aqueous silicon nitride etch step in which water breaks the Si-N bond of the model cluster SiF₃-N(SiH₃)₂ with the help of ethylene diamine, explicit solvation by 3 further H2O, 1 mol dm⁻³ etchant, by an associative mechanism / ωB97M-V/SMD//B3LYP-D4 (remark: this method missed its lab check) / G(reactant complex) − G(separated reactants) at 25 °C 23.6 kJ/mol / ΔG of the first intermediate (adduct) vs. separated reactants at 25 °C 1.7 kJ/mol / Gibbs free energy change from the separated reactants to the second intermediate, an adduct, at 25 °C -55.7 kJ/mol / ΔG(TS3) vs. separated reactants (Si–O formation, H transfer, 25 °C) -19.0 kJ/mol / Gibbs free energy change for forming the third intermediate (adduct) from the isolated reactants at 25 °C -32.1 kJ/mol / Gibbs free energy change at 25 °C from the separated reactants to transition state 4 (H-transfer step) -8.8 kJ/mol
the aqueous cleavage of the Ge-O bond of Ge(GeH3)3-OH (a cluster model of germanium) by HF2⁻, 3 further explicit waters, etchant at 1 mol/L, associative path / ωB97M-V/SMD//B3LYP-D4 (remark: this method missed its lab check) / G(reactant complex) − G(separated reactants) at 25 °C 18.5 kJ/mol / Gibbs free energy of the first transition state (Ge-F bond formation and 2 H transfers) relative to the separated reactants at 25 °C 53.2 kJ/mol / ΔG of the first intermediate (adduct) vs. separated reactants at 25 °C 22.7 kJ/mol / free energy of the hydrogen-transfer transition state TS2 with respect to the isolated reactants at 25 °C 41.0 kJ/mol / Gibbs free energy change from the separated reactants to the second intermediate, an adduct, at 25 °C 38.7 kJ/mol / ΔG‡(TS3) relative to separated reactants (Ge–O scission + 2 H transfers, 25 °C) 55.2 kJ/mol
aqueous oxidation of the Si-Si bond of SiF-Si at a corner of a ten-atom cage cut from silicon and capped with H, as on a (111) face (a cluster model of silicon) by HO2⁻, 3 more waters included explicitly, 1 mol dm⁻³ etchant, oxidation proceeds stepwise / r2SCAN-D4/SMD//B3LYP-D4 (remark: this method missed its lab check) / G(reactant complex) − G(separated reactants) at 25 °C 16.4 kJ/mol / Gibbs free energy of the first transition state (Si-O bond formation and H transfer) relative to the separated reactants at 25 °C 39.7 kJ/mol / ΔG of the first intermediate (adduct) vs. separated reactants at 25 °C -6.7 kJ/mol / relative Gibbs energy ΔG of INT2 (bond cleaved, incoming group bound to the central atom, 25 °C, separated reactants as zero) 11.1 kJ/mol / Gibbs energy of the third transition state relative to the separated reactants (Si-O forms, O-O breaks and H transfer, 25 °C) 28.5 kJ/mol / G(product complex) − G(separated reactants) at 25 °C -501.7 kJ/mol
the aqueous cleavage of the Si-N bond of Si(NHSiH3)2F-NHSiH3 (a cluster model of silicon nitride) by acid hydrolysis with H3O⁺, 3 further explicit waters, etchant at 1 mol/L, associative path / PBE0-D3(BJ)/SMD//B3LYP-D4 (remark: this method missed its lab check) / G(reactant complex) − G(separated reactants) at 25 °C 28.8 kJ/mol / free energy of the Si–O bond-forming transition state TS1 relative to the isolated reactants at 25 °C 49.2 kJ/mol / ΔG of the first intermediate (adduct) vs. separated reactants at 25 °C 28.7 kJ/mol / free energy of the hydrogen-transfer transition state TS2 with respect to the isolated reactants at 25 °C 38.0 kJ/mol / Gibbs free energy change from the separated reactants to the second intermediate, an adduct, at 25 °C 25.3 kJ/mol / ΔG(separated reactants → H-transfer TS3) at 25 °C 32.3 kJ/mol
aqueous Ge–O cleavage of Ge(OH)₃-OH by the HF/H₃O⁺ pair, 3 additional explicit water molecules, 1 M preassociated etchant, associative pathway / ωB97M-V/SMD//B3LYP-D4 (remark: this method missed its lab check) / G(reactant complex) − G(separated reactants) at 25 °C 25.9 kJ/mol / Gibbs free energy of the first transition state (Ge-F bond formation and H transfer) relative to the separated reactants at 25 °C 36.4 kJ/mol / ΔG of the first intermediate (adduct) vs. separated reactants at 25 °C 28.6 kJ/mol / Gibbs free energy change from the separated reactants to the second intermediate, an adduct, at 25 °C 6.9 kJ/mol / Gibbs free energy change for forming the third intermediate (adduct) from the isolated reactants at 25 °C -2.4 kJ/mol / Gibbs free energy of TS3 (Ge-O bond cleavage) relative to the separated reactants at 25 °C 14.1 kJ/mol
the aqueous cleavage of the Si-Cl bond of Si(SiH3)3-Cl (a cluster model of silicon after a halogen's etch) by F⁻, 3 further explicit waters, etchant at 1 mol/L, associative path / ωB97M-V/SMD//B3LYP-D4 (remark: this method missed its lab check) / G(reactant complex) − G(separated reactants) at 25 °C 29.4 kJ/mol / free energy of the adduct intermediate relative to the isolated reactants at 25 °C -23.9 kJ/mol / G(product complex) − G(separated reactants) at 25 °C -35.7 kJ/mol
wet-etch reaction in which aqueous F⁻ breaks the Ge-H bond of a GeH(SiH₃)₂-H cluster modeling SiGe, reactants plus 3 explicit H2O, etchant conc. 1 M, direct non-adduct route / DLPNO-CCSD(T)/CBS//B3LYP-D4 plus ωB97M-V/SMD solvation (remark: this method missed its lab check) / G(reactant complex) − G(separated reactants) at 25 °C 38.9 kJ/mol / free energy barrier measured from the isolated reactants at 25 °C for forming Ge–O and breaking Ge–H with H transfer 201.1 kJ/mol / G(product complex) − G(separated reactants) at 25 °C 68.9 kJ/mol
cleavage of the Si–O bond in Si(CH₃)₃-OH, a molecular model of low-k organosilicate glass, by the HF₂⁻ ion in water, reactants plus 3 explicit H2O, etchant conc. 1 M, direct non-adduct route / ωB97M-V/SMD//B3LYP-D4 (remark: this method missed its lab check) / G(reactant complex) − G(separated reactants) at 25 °C 20.7 kJ/mol / free-energy barrier from the separated reactants for Si–F bond formation and Si–O bond cleavage with hydrogen transfer at 25 °C 77.4 kJ/mol / G(product complex) − G(separated reactants) at 25 °C 18.2 kJ/mol
the aqueous oxidation of the Ge-Si bond of Ge(SiH3)(OH)2-SiH3 (a cluster model of SiGe) by H2O2, no further explicit waters, etchant at 1 mol/L, one-step oxidation / ωB97M-V/C-PCM//B3LYP-D4 (remark: this method missed its lab check) / G(reactant complex) − G(separated reactants) at 25 °C 19.2 kJ/mol / G(product complex) − G(separated reactants) at 25 °C -449.2 kJ/mol
Si–Si oxidation in Si(OH)₂F–SiH₃ (Si cluster model) by CH3COOOH(aq), 3 more waters included explicitly, 1 mol dm⁻³ etchant, oxidation proceeds stepwise / ωB97M-V/C-PCM//B3LYP-D4 (remark: this method missed its lab check) / G(reactant complex) − G(separated reactants) at 25 °C 18.2 kJ/mol / Gibbs free energy of the first transition state (Si-O bond formation and 2 H transfers) relative to the separated reactants at 25 °C 61.9 kJ/mol / free energy of the adduct intermediate relative to the isolated reactants at 25 °C 55.2 kJ/mol / ΔG‡ of TS2 for Si–O formation with Si–Si cleavage, O–O cleavage and H transfer at 25 °C, measured from the separated reactants 70.1 kJ/mol / G(product complex) − G(separated reactants) at 25 °C -534.5 kJ/mol
joint attack of HF and H₃O⁺ in water that cleaves the Ge–O bond of Ge(OH)₃-OSiH₃ (a molecular model of SiGe oxide), 3 additional explicit water molecules, 1 M preassociated etchant, associative pathway / LC-ωPBE-D3(BJ)/SMD//B3LYP-D4 (remark: this method missed its lab check) / G(reactant complex) − G(separated reactants) at 25 °C 29.3 kJ/mol / Gibbs free energy of the first transition state (Ge-F bond formation and H transfer) relative to the separated reactants at 25 °C 46.0 kJ/mol / ΔG of the first intermediate (adduct) vs. separated reactants at 25 °C 36.6 kJ/mol / Gibbs free energy change from the separated reactants to the second intermediate, an adduct, at 25 °C 27.8 kJ/mol / Gibbs free energy of TS3 (Ge-O bond cleavage) relative to the separated reactants at 25 °C 33.7 kJ/mol / G(product complex) − G(separated reactants) at 25 °C 30.0 kJ/mol
Si–O hydrolysis (cluster: Si(OH)₂F-OSiH₃, model for: SiO₂, reagent and solvent: water), associative pathway in pure water, 3 extra explicit H2O / r2SCAN-D4/SMD//B3LYP-D4 (remark: this method missed its lab check) / G(reactant complex) − G(separated reactants) at 25 °C 2.4 kJ/mol / free energy of the Si–O bond-forming transition state TS1 relative to the isolated reactants at 25 °C 33.0 kJ/mol / ΔG of the first intermediate (adduct) vs. separated reactants at 25 °C 22.1 kJ/mol / Gibbs free energy change from the separated reactants to the second intermediate, an adduct, at 25 °C 34.3 kJ/mol / ΔG(separated reactants → H-transfer TS3) at 25 °C 39.3 kJ/mol / Gibbs free energy change for forming the third intermediate (adduct) from the isolated reactants at 25 °C 45.1 kJ/mol